Computed values

- monoclinic hafnium(IV) oxide in No. 14, H_{i}-Nb_{Hf} pair, charge 0, C1 symmetry, local vibrational mode: the highest of 3, mainly a stretch of Nb-H: r2SCAN isotope shift of the harmonic wavenumber (D in place of the defect's H) -559.0 cm-1, harmonic H/D wavenumber ratio (D in place of the defect's H) 1.404
- amorphous InGaZnO4, O atom (bonded to 1 In, 1 Ga and 1 Zn; 2.94 Å from the defect) at an O vacancy (charge +2; the missing O was bonded to 2 In, 1 Ga and 1 Zn; nearest metals In at 2.3 Å, In at 2.3 Å, Zn at 2.5 Å, Ga at 2.9 Å and Ga at 3.2 Å): r2SCAN (remark: not checked against measurements; a learned potential made the glass; without the cell's charged background, about 0.2 eV higher per unit of positive charge; with the core hole its sign may differ) initial-state O 1s binding-energy shift (relative to its element's mean in the defect-free film) 0.65 eV, initial-state O 1s binding-energy shift (relative to the same atom without the defect) 0.49 eV
- 3-layer stack of H-MoTe2 in AbA BcB AbA stacking, sites lettered from the bottom, anions in capitals: LDA (remark: not checked against measurements) mean electrostatic potential at layer 2's atoms minus layer 1's (from the bottom) -48.3 mV, mean electrostatic potential at layer 3's atoms minus layer 2's (from the bottom) 48.3 mV
- Mo(NMe2)4 adsorbed on Mo(110), with half a layer of O in threefold hollows (2×1), coverage 0.89 per nm², intact: vdW-DF2 shortest bond from adsorbate Mo to surface O 2.19 Å
- a-SiO2 surface at a coverage of 4.1 OH/nm², band of the symmetric C-H stretch of CH3 bonded to Si (3 modes per cell) at the reacting site after the step O-H* + SiMe3(OEt) → O-SiMe3* + EtOH, 1.5 nm² cell: rev-vdW-DF2 (remark: one small patch, and a learned potential made the glass; the product may have lower forms) mean length of the stretching bonds 1.103 Å
- the gas-phase dissociative electron attachment e⁻ + SiMe2(OEt)2 → SiMe2(OEt)⁻ + OEt: B2GP-PLYP-D3(BJ)//ωB97X-D3(BJ) (remark: not checked against measurements; a structure keeps a stray imaginary mode) thermochemical threshold energy at 0 K 4.29 eV
- amorphous Al2O3 with 7.2×10¹⁴ OH/cm², H2 adsorbed on a full inhibitor layer of pivalic acid (bound by tBuCOOH + OH* → C5H9O2* + H2O; 3.6 per nm²), 1.11 nm² cell: transition-state theory on HSE06-D3(BJ)//r2SCAN+rVV10 (remark: r2SCAN+rVV10 missed its lab check on layers' densities and losses; one patch of a glass that a learned potential made; the slab has a lower form) log10 of the rate constant of molecular desorption in s⁻¹ (150 °C) 12.3, log10 of the rate constant of molecular desorption in s⁻¹ (250 °C) 12.3, log10 of the rate constant of molecular desorption in s⁻¹ (350 °C) 12.2, log10 of the rate constant of molecular desorption in s⁻¹ (450 °C) 12.1
- (OH + H)/Si(100)-(2×1) (one pair per dimer, all OH on one side of the row), C atom (in C2H6Al; bonded to 3 H and Al; one of 2 alike) of reacted AlMe3 (split into C2H7AlO (with OH from the slab, on O) and CH3 (on Si)), coverage 0.85 per nm²: r2SCAN+rVV10 (remark: other products may be lower) shortest bond length C-H 1.09 Å, longest bond length C-H 1.10 Å, bond length C-Al 1.96 Å, height above the adsorbate-free surface's top heavy atom 2.7 Å
- Mo(HBr)(NH2)Br3 on Mo/N-terminated β-Mo2N(001): rev-vdW-DF2 (remark: some starts fell apart, so it may be short-lived) net Bader charge on the adsorbate -1.01 e, work function change on adsorption (one adsorbate per 1.08 nm²) -0.50 eV, highest harmonic wavenumber of the adsorbate 3380 cm-1
- reaction Zn(N(CH3)2)(C2H5)* → Zn(C2H5)* + N(CH3)2* on W(110): optB88-vdW//rev-vdW-DF2 (remark: this method puts whole depositions too far uphill) reaction energy (each species adsorbed separately) -0.46 eV
- the reaction Al(CH3)2Cl2* → Al(CH3)2Cl* + Cl* on Al/Co-terminated CoAl(110): harmonic transition-state theory on r2SCAN+rVV10//rev-vdW-DF2 (remark: the same calculation in rev-vdW-DF2 missed its lab check on barriers; a bond is so stretched that an adsorbate may be little more than its pieces; a pose with a barely broken bond is lower; the slab's lower magnetic state isn't used) log10 of the forward rate constant in s⁻¹ (200 °C) 9.3, log10 of the forward rate constant in s⁻¹ (300 °C) 9.9, log10 of the forward rate constant in s⁻¹ (400 °C) 10.4
- ZrB2 (zirconium boride) in No. 191, Ru hopping between interstitial positions: PBEsol on r2SCAN geometries (remark: not checked against measurements) migration barrier (within the (001) plane) 2.20 eV, migration barrier (in all three dimensions) 2.89 eV, energy of the true interstitial above the lowest form, where it takes a host atom's site 1.77 eV, migration barrier as a true interstitial, never resting on a host atom's site 0.43 eV